DFT results

interstitial hydrogen near the interface between GeO₂ and Ge(001), host a-GeO₂, depth from interface 2: 0.3 Å, bonded neighbors: 1 O at q = +1, 1 Ge at q = -1 | HSE06 (remark: one site in one model; one charge is only metastable; its rebonding leaves an atom further out short of a bond; this method missed its lab check) | +1/-1 trap level above the valence band edge of amorphous GeO₂: 4.15 eV | EC − Et (+1/-1, a-GeO₂): 1.04 eV